First-principles data

| crystal | symmetry | case | theory | remark | result |
|---|---|---|---|---|---|
| crystalline SbF3 | - | molecular crystal, space group Ama2, 2 formula units per primitive cell | r²SCAN-D4//rev-vdW-DF2 | the same calculation in rev-vdW-DF2 missed its lab check on differences between like compounds; the crystal's bond lengths may be wrong, to judge by measurements | static sublimation energy (no vibrations) 116.0 kJ/mol; sublimation enthalpy at 298 K 112.5 kJ/mol; D4 dispersion part of the static sublimation energy 20.8 kJ/mol |
| amorphous HfO2 surface with an OH density of 6.7 nm⁻² | - | benzotriazole adsorbed, A = 1.19 nm² per cell | ωB97M-V//r²SCAN+rVV10 | not checked against measurements; one patch of a glass that a learned potential made | molecular adsorption energy (negative if bound) -1.63 eV |
| the reaction cyclo[CH(SiH)CHCHCHCH]* → (Cp)* + SiH* on Si-terminated C54-TiSi2(111) | - | - | harmonic transition-state theory on r²SCAN+rVV10//rev-vdW-DF2 | the same calculation in rev-vdW-DF2 missed its lab check on barriers | log10 of the forward rate constant in s⁻¹ (200 °C) 5.8; log10 of the forward rate constant in s⁻¹ (300 °C) 7.0; log10 of the forward rate constant in s⁻¹ (400 °C) 7.8 |
| Ti(NMe2)4 adsorbed on bare monoclinic ZrO2(-111) | - | coverage 0.75 per nm², intact | rev-vdW-DF2//r²SCAN+rVV10 | not checked against measurements | adsorption energy (negative if bound) -2.41 eV |
| low-density amorphous InGaZnO4 (4.75 g/cm³) | - | O atom (neighbours Zn at 1.94 Å (which has 4 O), In at 2.03 Å (5 O), In at 2.08 Å (3 O); 3.32 Å from the defect) at interstitial H (charge -1; as H on metal; nearest metals In at 1.7 Å, Zn at 2.8 Å, Ga at 3.6 Å and Ga at 3.8 Å) | r²SCAN ΔSCF | not checked against measurements; a learned potential made the glass; usually not the lowest form at this charge; without the cell's charged background, about 0.2 eV higher per unit of positive charge | core-level O 1s binding-energy shift (relative to its element's mean in the defect-free film) -0.59 eV |
| amorphous InGaZnO_x (In/Ga/Zn molar ratio 3/1/2) | - | In atom (bonded to 5 O; 3.62 Å from the defect) at an O vacancy (charge +2; the missing O was bonded to 4 In; nearest metals In at 2.0 Å, In at 2.3 Å, In at 2.4 Å, In at 2.4 Å and Ga at 3.3 Å) | r2SCAN | such values missed their lab check, which had only other elements; a learned potential made the glass; includes a lasting rearrangement of the glass | quadrupole coupling C_Q of ¹¹⁵In -84 MHz; field-gradient asymmetry η 0.83 |
| amorphous In-Ga-Zn oxide (In:Ga:Zn = 1:1:2) | - | O atom (bonded to 1 In, 1 Ga and 1 Zn; 3.23 Å from the defect) at an O vacancy (charge 0; the missing O was bonded to 1 In, 1 Ga and 1 Zn; nearest metals Ga at 1.4 Å, In at 1.8 Å, Zn at 2.4 Å, Zn at 3.2 Å and Zn at 3.3 Å) | HSE06 on r²SCAN geometries | such values missed their lab check; a learned potential made the glass | quadrupole coupling C_Q of ¹⁷O 5.70 MHz |
| tetragonal moly disilicide | I4/mmm | 1/2[1-11](110) slip, glide-plane interlayer distance 2.28 Å, biaxially compressed by 2% parallel to the slip plane | PBEsol on r²SCAN geometries | not checked against measurements | unstable stacking fault energy (also relaxed sideways) 2165 mJ/m² |